PBE gives Ta3SbO10 (Pm) a mean Sb-site bond distance (CN = 5) of 1.977 angstrom.